DFT results

Within MACE-MPA-0+D3(BJ) (machine-learned potential), trigonal Cl2IK3 (P-3m1, trigonal) is found to have a B_0 of 17 GPa.

Within LDA, hexagonal Bi3In2Sb (P-6m2, hexagonal) (remark: doubtful: it includes the strain energy of another functional's geometry) is found to have a mixing energy relative to InBi2 and InSb2 in the P6/mmm structure of 3.787 meV atom⁻¹.

The (001) surface of CoSeS (P213) (5.6 Å film) was studied in PBEsol, where its surface energy σ equals 0.63 J m⁻².

cubic NiTa3 (Pm-3n, cubic) was studied in HSE06, where its computed band gap equals 0.00 eV.

Within PBEsol, tetragonal AuMgSr2 (P4/mmm, tetragonal) (remark: doubtful) is found to have a mean magnitude of the group velocity on the Fermi surface of 4.077 10⁵ m/s.

Ga at the Si position (GaSi) (5-fold site) in orthorhombic La2Pt4Si3Sn (C222, orthorhombic) (1 in 9) was studied in PET-OMat-S (machine-learned potential), where its energy of substitution equals 0.15 eV.

Within HSE06, PtCuGa4 (P4/mmm) (remark: doubtful: it includes the strain energy of another functional's geometry) is found to have an E_form of -0.39 eV/atom.

Within PBEsol, the (110) cubic Cu2ZnZr surface (Fm-3m, cubic) (6.5 Å film) is found to have a N(E) within ~0.2 eV of E_F of 0.717 states/eV per atom.

Within HSE06, a neutral Pt antisite on the S site (PtS) in orthorhombic Cs2Pt3S4 (Fmmm, orthorhombic) (36-atom cell) is found to have an average outward breathing displacement of the defect's nearest neighbours of -0.008 Å and a maximum displacement of a host atom from its unrelaxed position of 0.122 Å.

orthorhombic SbSc5Se4 (Immm, orthorhombic) was studied in LDA (remark: doubtful: it includes the strain energy of another functional's geometry), where its E_form equals -1.60 eV/atom.

The (11-20) surface of SrPdSb (P63/mmc) (11.2 Å film) was studied in LDA, where its computed band gap equals 0.00 eV.

The (001) face of tetragonal LiAlH4 (lithium aluminum hydride) (I4_1/a, tetragonal) (10.4 Å film) was studied in HSE06, where its distance between the top and bottom atomic planes of the slab equals 9.528 Å and its minimum interatomic distance equals 1.627 Å.

Within PBEsol, the (001) surface of MoGe2O6 (C2/c) (5.3 Å film) is found to have an electron affinity χ of 4.61 eV.

Within r2SCAN+SOC, tetragonal Sb4Zr3 (I4/mmm, tetragonal) (remark: doubtful: it includes the strain energy of another functional's geometry) is found to have an E_form of -0.63 eV/atom.

Within r2SCAN, triclinic CaMgSr (P-1, triclinic) is found to have a N(E) within ~0.4 eV of E_F of 1.029 states/eV per atom.

the (110) tetragonal Au4RhSc5 surface (P4/mmm, tetragonal) (4.7 Å film) was studied in LDA, where its N(E) within ~0.2 eV of E_F equals 0.931 states/eV per atom.

the (001) tetragonal O6Ta2Ti surface (P4_2/mnm, tetragonal) (8.9 Å film) was studied in PBEsol+DMFT, where its computed band gap equals 0.90 eV.

Within r2SCAN+D3(BJ)-ATM, a sheet of W3Mo2S10 (Cm) (2 layers) (remark: doubtful) is found to have an electron affinity χ of 4.17 eV.

Within rVV10, GeGaSbSe (P3m1) (remark: doubtful: it relaxed to a cell whose proportions differ from the given one's by over 8%) is found to have a lowest Γ-point phonon frequency excluding acoustic modes (imaginary reported as negative) of 48.33 cm^-1.

monoclinic Ca3Sr4Zn2 (C2/m, monoclinic) was studied in r2SCAN, where its volume per atom equals 41.8 Å3/atom.

Within PBEsol, monoclinic MgMo2O8Zn (P2, monoclinic) is found to have a mixing energy relative to ZnMoO4 and MgMoO4 in the P2/c structure of -0.615 meV atom⁻¹.

As at the S position (AsS) (next to 3 Mo) in hexagonal MoS4Ta (P-6m2, hexagonal) (1 in 16) was studied in r2SCAN-L, where its N(E) within ~0.4 eV of E_F equals 0.515 states/eV per atom.

the (110) cubic IrNbTiV surface (F-43m, cubic) (13.1 Å film) was studied in LDA, where its E_vac − E_F equals 4.64 eV.

Within r2SCAN, the (100) tetragonal ordered Ga0.6Al0.4As surface (I-4m2, tetragonal) (4.0 Å film) is found to have an electron affinity χ of 3.61 eV.

rhombohedral AgBr6CuIr (R3, rhombohedral) was studied in LDA, where its N(E) within ~0.4 eV of E_F equals 0.836 states/eV per atom, its spin polarisation of the electronic states near the Fermi level equals -9.58 % and its highest spin moment of any atom equals 0.205 μ_B.

Within PBEsol, Mg at the Ca position (MgCa) in orthorhombic BaCaGe (Pnma, orthorhombic) (1 in 8) is found to have a computed gap between the highest occupied and lowest unoccupied levels of 0.187 eV.

Au at the Si position (AuSi) in gupeiite (triiron silicide) (1 in 8) was studied in LDA (remark: doubtful: it includes the strain energy of another functional's geometry), where its energy of substitution equals 3.44 eV.

Within PET-OMat-S (machine-learned potential), Pt substituting for Pd (site 2 of 3) in Ba2Pd4SnSb3 (C222) (1 in 12) is found to have an energy of substitution of 0.07 eV.

Within HSEsol, a two-dimensional structure of orthorhombic MoSeTe3W (Pmn2_1, orthorhombic) (1 layer) (remark: doubtful) is found to have an ionization potential (IP) of 5.42 eV.

Within r2SCANh, the neutral Br vacancy (VBr) in tetragonal BrCl2MnRb (I4/mcm, tetragonal) (30-atom cell) is found to have a computed largest E_g near the Fermi energy of 3.905 eV and a computed gap between the highest occupied and lowest unoccupied levels of 0.000 eV.

Within HSE06, the neutral Au vacancy (VAu) in tetragonal AuGaTe2 (I-42d, tetragonal) (32-atom cell) is found to have a computed largest E_g near the Fermi energy of 0.539 eV and a computed gap between the highest occupied and lowest unoccupied levels of 0.000 eV.

A neutral Co vacancy in TiCo (Pnma) (32-atom cell, Co-rich) was studied in PBEsol, where its E_form equals 1.69 eV.